{"compound": "TaSCl", "space_group": "R3m, no. 160", "method": "DFT-PBE", "net magnetization [μ_B/atom]": 0.0}
{"compound": "NiPdTe", "space_group": "P4/nmm, no. 129", "method": "r2SCAN+rVV10", "theoretical density [g cm⁻³]": 9.73, "decomposition energy (negative if stable) [meV atom⁻¹]": 84, "atomisation energy per atom [eV per atom]": 4.13, "total DOS at the Fermi energy [per eV per atom]": 0.71}